Computed values

According to rev-vdW-DF2, AlH₂(N(CH₃)₂)/Ni₂Al₃(10-11) (Al-terminated) has a zero-point energy change on adsorption (ΔZPE) of 0.04 eV, an adsorption-induced work function shift Δφ for a surface area of 1.21 nm² per adsorbate of -0.04 eV and a highest-frequency harmonic mode of the adsorbate of 2980 cm-1.
According to rev-vdW-DF2, Sc(MeCp)3 adsorbed on Sc/Si-terminated ScSi(010) (axes c < a < b) (remark: an adsorbed state has a lower form, perhaps behind a barrier) has a zero-point energy change on adsorption (ΔZPE) of -0.04 eV, a net Bader charge of the adsorbate of -0.84 e, an adsorption-induced work function shift Δφ for a surface area of 1.6 nm² per adsorbate of -0.15 eV and a highest-frequency harmonic mode of the adsorbate of 3143 cm-1.
According to rev-vdW-DF2, Al(N(CH3)2)2Cp adsorbed on Al/Cu-terminated θ-CuAl2(101) (remark: the surface itself rearranges) has a zero-point energy change on adsorption (ΔZPE) of 0.06 eV, a net Bader charge of the adsorbate of -0.46 e, an adsorption-induced work function shift Δφ for a surface area of 1.88 nm² per adsorbate of -0.90 eV and a highest-frequency harmonic mode of the adsorbate of 3160 cm-1.
According to rev-vdW-DF2, Zr(N(CH3)2)3Cp adsorbed on Si-terminated ZrSi2(021) (axes c < a < b) has a zero-point energy change on adsorption (ΔZPE) of 0.08 eV, a net Bader charge of the adsorbate of -0.09 e, an adsorption-induced work function shift Δφ for a surface area of 1.53 nm² per adsorbate of -1.41 eV and a highest-frequency harmonic mode of the adsorbate of 3150 cm-1.
According to rev-vdW-DF2, RuCl₄* on Al/Ru-terminated RuAl(110) has a zero-point energy change on adsorption (ΔZPE) of 0.05 eV, a net Bader charge of the adsorbate of -1.50 e, an adsorption-induced work function shift Δφ for a surface area of 1.01 nm² per adsorbate of 0.40 eV and a highest-frequency harmonic mode of the adsorbate of 301 cm-1.
At the rev-vdW-DF2 level, Al(N(CH3)2)F2 adsorbed on Al-terminated NiAl(100) shows a zero-point energy change on adsorption (ΔZPE) of 0.02 eV, an adsorption-induced work function shift Δφ for a surface area of 1.0 nm² per adsorbate of 0.11 eV and a highest-frequency harmonic mode of the adsorbate of 2985 cm-1.